First-principles data

the reaction SiH4* + F* → SiH3* + HF* on Mo(110) precovered with 7.1 F per nm², 1.12 nm² cell | harmonic transition-state theory on rev-vdW-DF2 (remark: this method missed its lab check on clean surfaces' barriers; the layer rearranges into a higher form than its reference, and a lower one may exist; an adsorbed state may be short-lived; it may split as it lands; only an estimate, as no saddle converged) | log10 of the forward rate constant in s⁻¹ at 200 °C, per site at unit coverages: -0.9 | log10 of the forward rate constant in s⁻¹ at 300 °C, per site at unit coverages: 1.7 | log10 of the forward rate constant in s⁻¹ at 400 °C, per site at unit coverages: 3.4
initially bare bixbyite Y$_{2}$O$_{3}$(111) surface at an adsorbed HCl coverage of 3.1 nm⁻², A = 1.94 nm² per surface cell | r²SCAN+rVV10 (remark: a rebuilt layer, which a real surface needn't reach) | back bonds broken per computational cell: 2
the reaction CH3* + O* → CH2* + OH* on Ru(10-15) | optB88-vdW//rev-vdW-DF2 (remark: not checked against measurements) | surface reaction energy ΔE, each adsorbate in its own cell: 0.37 eV
aqueous half-reaction [RuO2F(OH)(H2O)] + H2O + 2 e⁻ ⇌ [RuF(OH)5]²⁻ | LC-ωPBE-D3(BJ)/SMD//B3LYP-D4 with no outer waters and a literature proton hydration energy (remark: the same calculation in ωB97M-V/SMD missed its lab check; the method's mean absolute error on like measurements is 0.44 V; a species may have a lower form) | standard electrode potential relative to the standard hydrogen electrode (SHE): 0.75 V